Calculated properties

compound	space group	system	theory	density of states within about 0.2 eV of the Fermi energy [states/eV per atom]
Ti₆O	No. 162	biaxial ε∥ = -3.6%, (112̄0) plane	TM	0.789